## HfZrO4 (space group Pc), Ga_{Hf}–Sc_{Hf} complex, polar orthorhombic phase, Hf and Zr in alternate (001) planes, charge -1, spin 1/2, about C1 symmetry, nucleus: O with 1 Ga at 2.00 Å, 1 Zr at 2.34 Å and 1 Sc at 2.41 Å, with the most spin
DD-PBE0 on HSE06 geometries results
remark: this charge is never the stable one
isotropic ¹⁷O hyperfine constant A_iso: -44.6 MHz
¹⁷O dipolar hyperfine coupling T (A∥ = a_iso + 2T): -121 MHz
nuclear quadrupole coupling constant of ¹⁷O: -12.9 MHz
net unpaired spin inside the atomic Voronoi polyhedron: 0.808 electrons

## alpha-Al2O3 (space group R-3c), Ge on Al's site next to Y on Al's site, charge 0, spin 1/2, about C3 symmetry, nucleus: O with 2 Al at 1.83 to 1.85 Å, 1 Ge at 2.12 Å and 1 Y at 2.27 Å, 2.12 Å from the atom with the most spin, mean of 3 alike
r²SCAN on HSE06 geometries results
remark: this charge is never the stable one; in a test radical the isotropic part was over 25% off the all-electron value
isotropic ¹⁷O hyperfine constant A_iso: -71.7 MHz
¹⁷O dipolar hyperfine coupling T (A∥ = a_iso + 2T): -11.2 MHz

## β-Ga2O3, K_{Ga}, charge +2, spin 2, on the Ga site with 4 O at a mean 1.84 Å, about C1 symmetry, nucleus: O with 2 Ga at 1.97 to 1.99 Å and 1 K at 2.23 Å, with the most spin
r²SCAN on HSE06 geometries results
remark: a lower, rearranged state exists; the ground state is unsure; in a test radical the isotropic part was over 25% off the all-electron value
isotropic ¹⁷O hyperfine constant A_iso: -25.1 MHz
¹⁷O dipolar hyperfine coupling T (A∥ = a_iso + 2T): -31.3 MHz

## rutile GeO2, As_{Ge}–V_{Ge} complex, charge -2, spin 1/2, about C1 symmetry, nucleus: O with 2 Ge at 1.77 Å, 2.79 Å from the atom with the most spin
r²SCAN on HSE06 geometries results
remark: in a test radical the isotropic part was over 25% off the all-electron value
isotropic ¹⁷O hyperfine constant A_iso: -10.4 MHz
¹⁷O dipolar hyperfine coupling T (A∥ = a_iso + 2T): -6.10 MHz

## B1 MgO, Ti_{Mg}–V_{Mg} complex, charge -1, spin 1/2, about Cs symmetry, nucleus: O with 1 Ti at 2.10 Å and 5 Mg at 2.11 to 2.12 Å, 2.1 Å from the atom with the most spin, mean of 2 alike
DD-PBE0 on HSE06 geometries results
isotropic ¹⁷O hyperfine constant A_iso: 0.41 MHz
¹⁷O dipolar hyperfine coupling T (A∥ = a_iso + 2T): -3.72 MHz
nuclear quadrupole coupling constant of ¹⁷O: 0.78 MHz
net unpaired spin inside the atomic Voronoi polyhedron: 0.026 electrons

## cubic Y2O3, Ge_{Y}–Si_{Y} complex, charge +1, spin 1/2, on the Y site with 6 O at a mean 2.28 Å and the Y site with 6 O at a mean 2.28 Å, about C1 symmetry, nucleus: O with 1 Ge at 1.85 Å and 3 Y at 2.36 to 2.48 Å, 1.85 Å from the atom with the most spin
PBEsol on HSE06 geometries results
remark: this charge is never the stable one
isotropic ¹⁷O hyperfine constant A_iso: -29.5 MHz
¹⁷O dipolar hyperfine coupling T (A∥ = a_iso + 2T): -8.79 MHz
nuclear quadrupole coupling constant of ¹⁷O: -4.61 MHz
net unpaired spin inside the atomic Voronoi polyhedron: 0.059 electrons

## ferroelectric orthorhombic HfO2, Y_{Hf}–V_{O} complex, charge 0, spin 1/2, on the O site with 3 Hf at a mean 2.10 Å, about C1 symmetry, nucleus: O with 4 Hf at 2.04 to 2.25 Å, 5.46 Å from the atom with the most spin
HSE06 hybrid DFT results
remark: the electron may be partly the host's own
isotropic ¹⁷O hyperfine constant A_iso: -9.59 MHz
¹⁷O dipolar hyperfine coupling T (A∥ = a_iso + 2T): -1.54 MHz
nuclear quadrupole coupling constant of ¹⁷O: -1.12 MHz
EFG asymmetry (V_xx − V_yy)/V_zz: 0.39
net unpaired spin inside the atomic Voronoi polyhedron: 0.009 electrons
atomic s spin population ρ_s (PAW sphere): 0.001 electrons

## hafnon (HfSiO4), F_{O}–Si_{Hf} complex, charge +2, spin 1/2, about C1 symmetry, nucleus: O with 1 Si at 1.64 Å and 2 Hf at 2.15 to 2.23 Å, 2.55 Å from the atom with the most spin
DD-PBE0 on HSE06 geometries results
isotropic ¹⁷O hyperfine constant A_iso: -16.1 MHz
¹⁷O dipolar hyperfine coupling T (A∥ = a_iso + 2T): -15.9 MHz
net unpaired spin inside the atomic Voronoi polyhedron: 0.089 electrons

## wurtzite ZnO (space group P6_3mc), N_{O}–Li_{i} complex, charge +1, spin 1/2, about Cs symmetry, nucleus: O with 1 Li at 1.92 Å and 4 Zn at 2.02 to 2.08 Å, 3.03 Å from the atom with the most spin, mean of 2 alike
r²SCAN on HSE06 geometries results
remark: in a test radical the isotropic part was over 25% off the all-electron value
isotropic ¹⁷O hyperfine constant A_iso: -5.99 MHz
¹⁷O dipolar hyperfine coupling T (A∥ = a_iso + 2T): -4.05 MHz

## alpha-quartz SiO2 (space group P3_221), S_{O}–V_{O} complex, charge +1, spin 1/2, about C1 symmetry, nucleus: O with 2 Si at 1.61 to 1.63 Å, 1.63 Å from the atom with the most spin
PBEsol on HSE06 geometries results
remark: this charge is never the stable one
isotropic ¹⁷O hyperfine constant A_iso: -33.9 MHz
¹⁷O dipolar hyperfine coupling T (A∥ = a_iso + 2T): -11.6 MHz
nuclear quadrupole coupling constant of ¹⁷O: -4.54 MHz
net unpaired spin inside the atomic Voronoi polyhedron: 0.070 electrons

## hexagonal La2O3 (space group P-3m1), Ni on La's site, charge +1, spin 2, about Cs symmetry, nucleus: O with 1 Ni at 1.86 Å and 3 La at 2.52 to 2.67 Å, 1.86 Å from the atom with the most spin, mean of 2 alike
PBEsol on HSE06 geometries results
remark: a lower, rearranged state exists
isotropic ¹⁷O hyperfine constant A_iso: -9.83 MHz
¹⁷O dipolar hyperfine coupling T (A∥ = a_iso + 2T): 4.04 MHz
nuclear quadrupole coupling constant of ¹⁷O: -3.11 MHz
net unpaired spin inside the atomic Voronoi polyhedron: 0.391 electrons

## monoclinic ZrO2 (space group P21/c), Hf on Zr's site next to Nb on Zr's site, charge -1, spin 1, about C1 symmetry, nucleus: O with 2 Zr at 2.01 to 2.09 Å and 1 Nb at 2.14 Å, 2.14 Å from the atom with the most spin
PBEsol on HSE06 geometries results
isotropic ¹⁷O hyperfine constant A_iso: 3.58 MHz
¹⁷O dipolar hyperfine coupling T (A∥ = a_iso + 2T): -1.15 MHz
nuclear quadrupole coupling constant of ¹⁷O: -1.46 MHz
net unpaired spin inside the atomic Voronoi polyhedron: 0.069 electrons

## cubic In2O3, Hf_{In}–V_{In} complex, charge -1, spin 1/2, on the In site with 6 O at a mean 2.18 Å and the In site with 6 O at a mean 2.19 Å, about C1 symmetry, nucleus: O with 3 In at 2.16 to 2.30 Å, with the most spin
PBEsol on HSE06 geometries results
remark: this charge is never the stable one
isotropic ¹⁷O hyperfine constant A_iso: -20.6 MHz
¹⁷O dipolar hyperfine coupling T (A∥ = a_iso + 2T): -87.5 MHz
nuclear quadrupole coupling constant of ¹⁷O: -8.04 MHz
net unpaired spin inside the atomic Voronoi polyhedron: 0.611 electrons

## zircon (ZrSiO4), F_{O}–V_{O} complex, charge 0, spin 1/2, about Cs symmetry, nucleus: O with 1 Si at 1.68 Å and 2 Zr at 2.13 to 2.27 Å, 1.68 Å from the atom with the most spin, mean of 2 alike
DD-PBE0 on HSE06 geometries results
remark: this charge is never the stable one
isotropic ¹⁷O hyperfine constant A_iso: -2.33 MHz
¹⁷O dipolar hyperfine coupling T (A∥ = a_iso + 2T): -2.80 MHz
nuclear quadrupole coupling constant of ¹⁷O: -3.19 MHz
net unpaired spin inside the atomic Voronoi polyhedron: 0.018 electrons

## rutile (TiO2), Zn_{Ti}, charge -1, spin 1/2, about Cs symmetry, nucleus: O with 3 Ti at 1.93 to 2.00 Å, 2.72 Å from the atom with the most spin, mean of 2 alike
r²SCAN on HSE06 geometries results
remark: this charge is never the stable one; in a test radical the isotropic part was over 25% off the all-electron value
isotropic ¹⁷O hyperfine constant A_iso: -9.39 MHz
¹⁷O dipolar hyperfine coupling T (A∥ = a_iso + 2T): -6.89 MHz